Formula	Space group	Functional	Result
ilmenite-type CaSnO3	-	the study of doping limits (r2SCAN, against HSE06's band edges)	p-type doping limit above the valence-band top 1.72 eV; n-type doping limit below the conduction-band bottom 0.14 eV
monoclinic Cu2GeSeS2	Cc, #9	the study of doping limits (r2SCAN+rVV10, against HSE06's band edges)	p-type doping limit above the valence-band top -0.47 eV; n-type doping limit below the conduction-band bottom 0.23 eV; lower doping limit -0.47 eV
orthorhombic SiAsS	Pnna, #52	the study of doping limits (r2SCAN+rVV10, against HSE06's band edges)	p-type doping limit above the valence-band top 0.20 eV; n-type doping limit below the conduction-band bottom 0.62 eV
orthorhombic YSeS	Immm, #71	the study of doping limits (r2SCAN, against HSE06's band edges)	p-type doping limit above the valence-band top 0.95 eV
CuHg2InS4	I-42m	the study of doping limits (r2SCAN, against HSE06's band edges)	p-type doping limit above the valence-band top 0.47 eV; n-type doping limit below the conduction-band bottom -0.25 eV
tetragonal ordered Mg0.8Cd0.2Te	I-4, #82	the study of doping limits (r2SCAN, against HSE06's band edges)	p-type doping limit above the valence-band top 0.20 eV; n-type doping limit below the conduction-band bottom 0.19 eV
orthorhombic Zr3WN6	Cmc21, #36	the study of doping limits (r2SCAN, against HSE06's band edges)	p-type doping limit above the valence-band top 1.14 eV; n-type doping limit below the conduction-band bottom -0.16 eV
triclinic Bi4O7	P-1, #2	the study of doping limits (r2SCAN, against HSE06's band edges)	p-type doping limit above the valence-band top 0.62 eV
lautite (CuAsS)	Pnma, #62	the study of doping limits (r2SCAN, against HSE06's band edges)	p-type doping limit above the valence-band top -1.31 eV; n-type doping limit below the conduction-band bottom -0.16 eV; lower doping limit -1.31 eV
BaSn2P2	P42mc	the study of doping limits (r2SCAN+rVV10, against HSE06's band edges)	p-type doping limit above the valence-band top 0.70 eV
tetragonal HfGeO4	I41/amd, #141	the study of doping limits (r2SCAN, against HSE06's band edges)	p-type doping limit above the valence-band top 1.42 eV; n-type doping limit below the conduction-band bottom 1.12 eV
tetragonal Ba2LuAuO4	P4/mmm, #123	the study of doping limits (r2SCAN, against HSE06's band edges)	p-type doping limit above the valence-band top 0.84 eV
monoclinic ZrSnO4	P2/c, #13	the study of doping limits (r2SCAN, against HSE06's band edges)	p-type doping limit above the valence-band top 1.28 eV; n-type doping limit below the conduction-band bottom 0.49 eV
monoclinic SrZrGe2O7	P21/c, #14	the study of doping limits (r2SCAN, against HSE06's band edges)	p-type doping limit above the valence-band top 1.43 eV; n-type doping limit below the conduction-band bottom 1.21 eV
monoclinic BiSc3S6	C2/c, #15	the study of doping limits (r2SCAN+rVV10, against HSE06's band edges)	p-type doping limit above the valence-band top 0.61 eV; n-type doping limit below the conduction-band bottom 0.66 eV; higher doping limit 0.66 eV
rhombohedral ordered InTe0.5Se0.5	R3m, #160	the study of doping limits (r2SCAN+rVV10, against HSE06's band edges)	p-type doping limit above the valence-band top -0.60 eV
orthorhombic MgGa2GeN4	Pmn21, #31	the study of doping limits (r2SCAN, against HSE06's band edges)	p-type doping limit above the valence-band top 1.59 eV; n-type doping limit below the conduction-band bottom 1.01 eV
monoclinic Sn13O10F6	C2/c, #15	the study of doping limits (r2SCAN, against HSE06's band edges)	p-type doping limit above the valence-band top 1.22 eV
tetragonal ordered Mg0.2Zn0.8Te	I-4, #82	the study of doping limits (r2SCAN+rVV10, against HSE06's band edges)	p-type doping limit above the valence-band top -0.28 eV; n-type doping limit below the conduction-band bottom 0.538 eV
ZnTe	-	the study of doping limits (r2SCAN, against HSE06's band edges)	p-type doping limit above the valence-band top -0.57 eV; n-type doping limit below the conduction-band bottom 0.37 eV; lower doping limit -0.57 eV
monoclinic NaAl(SO4)2	C2/m, #12	the study of doping limits (r2SCAN, against HSE06's band edges)	p-type doping limit above the valence-band top 1.37 eV
Hg2BeTe3	Cc	the study of doping limits (r2SCAN+rVV10, against HSE06's band edges)	p-type doping limit above the valence-band top -0.44 eV; n-type doping limit below the conduction-band bottom 0.32 eV; lower doping limit -0.44 eV
CaLaAlO4	Cmcm	the study of doping limits (r2SCAN, against HSE06's band edges)	p-type doping limit above the valence-band top 1.35 eV; n-type doping limit below the conduction-band bottom 0.40 eV
tetragonal ordered Cd0.2Zn0.8Se	I-4, #82	the study of doping limits (r2SCAN+rVV10, against HSE06's band edges)	p-type doping limit above the valence-band top -0.43 eV; n-type doping limit below the conduction-band bottom -0.16 eV
orthorhombic RbSn3As3	Pnma, #62	the study of doping limits (r2SCAN+rVV10, against HSE06's band edges)	p-type doping limit above the valence-band top -0.47 eV; n-type doping limit below the conduction-band bottom -0.16 eV
monoclinic Ag2HgSiSe4	Pc, #7	the study of doping limits (r2SCAN+rVV10, against HSE06's band edges)	p-type doping limit above the valence-band top 0.38 eV; n-type doping limit below the conduction-band bottom 0.54 eV
orthorhombic Bi2SeS2	Pnma, #62	the study of doping limits (r2SCAN+rVV10, against HSE06's band edges)	p-type doping limit above the valence-band top 0.34 eV; n-type doping limit below the conduction-band bottom -0.04 eV; higher doping limit 0.34 eV
monoclinic Ga2Al4O9	C2/m, #12	the study of doping limits (r2SCAN, against HSE06's band edges)	p-type doping limit above the valence-band top 0.57 eV; n-type doping limit below the conduction-band bottom 0.72 eV
LN-type ZnTiO3	-	the study of doping limits (r2SCAN, against HSE06's band edges)	p-type doping limit above the valence-band top 2.04 eV; n-type doping limit below the conduction-band bottom 0.92 eV; lower doping limit 0.92 eV
rhombohedral ordered Ba0.8Sr0.2HfO3	R-3m, #166	the study of doping limits (r2SCAN, against HSE06's band edges)	p-type doping limit above the valence-band top 0.82 eV
CaC2-type BaO2	-	the study of doping limits (r2SCAN+rVV10, against HSE06's band edges)	p-type doping limit above the valence-band top 0.32 eV
monoclinic CaV2O6	C2/m, #12	the study of doping limits (r2SCAN, against HSE06's band edges)	p-type doping limit above the valence-band top 1.94 eV; n-type doping limit below the conduction-band bottom 0.71 eV